Formula	Symmetry	Method	Remark	Energy of mixing ΔE_mix (reference states: SrSnAs and SrSnP, both in space group Cmcm) [meV per atom]
ordered SrSnAs0.75P0.25	Cm, #8	MACE-MPA-0 (machine-learned potential)	doubtful: the cell and its end members may not have kept one structure	12.42